Ba1 Gd2 O3 (C2/m) by PBEsol+U -> near-Fermi-level density of states (DOS, window half-width ≈ 0.4 eV) 0.350 states/eV per atom, largest atomic spin magnetic moment 6.913 μ_B
TiTaWAl (P4mm) by rSCAN -> near-Fermi-level density of states (DOS, window half-width ≈ 0.4 eV) 0.530 states/eV per atom
Mn1 Ru3 Si4 Y2 (C222) by HISS -> near-Fermi-level density of states (DOS, window half-width ≈ 0.4 eV) 0.306 states/eV per atom, spin polarisation in the vicinity of the Fermi level -9.20 %, largest atomic spin magnetic moment 3.998 μ_B
C1 V2 (P-3m1) by LDA -> near-Fermi-level density of states (DOS, window half-width ≈ 0.4 eV) 0.654 states/eV per atom